| Compound | Symmetry | Theory | Electron effective mass [electron masses] |
|---|---|---|---|
| Cd5Mg3S7Se | R3m | PBE | 0.18 |